Computed values

At the r²SCAN+rVV10 level, a full inhibitor layer of 1-octanethiol (bound by OctSH → C8H17S* + ½ H2) on clean Ru(0001) (1.57 nm² cell, 5.7 molecules per nm²) shows a mean length of the S-Ru bonds to the surface of 2.38 Å, a mean Bader charge of a molecule's largest adsorbed fragment of -0.35 e and a change in the cell's dipole moment from the uninhibited surface (positive if its positive end points outward) of 2.07 e Å.